- 4H-silicon carbide, complex of a H interstitial defect and Si on the C site, h configuration on the C sublattice, M(q = 0) = 1 μ_B, M(q = -1) = 0 μ_B, with the q = -1 state metastable: HISS + one-dimensional multiphonon theory with HSE06 coupling (remark: one charge is never the lowest (negative U); other routes probably dominate; such values missed their lab check badly, and real capture can be far faster) direct multiphonon-emission cross section for valence-band hole capture at 300 K, q = -1 1e-17 cm²